- Gd₂SrO₄ (Pnma, orthorhombic): r²SCAN energy of the lowest non-altermagnetic order relative to the lowest altermagnetic order -1.7 meV per magnetic atom
- PdFeCa₂O₆ (P2₁/c, monoclinic): r²SCAN energy of the lowest non-altermagnetic order relative to the lowest altermagnetic order -4.8 meV per magnetic atom
- V₃SrO₉ (C222₁, orthorhombic): r2SCAN+U energy of the lowest non-altermagnetic order relative to the lowest altermagnetic order -0.2 meV per magnetic atom
- MoV₃O₆ (Pna2₁, orthorhombic): r2SCAN+U energy of the lowest non-altermagnetic order relative to the lowest altermagnetic order -13.4 meV per magnetic atom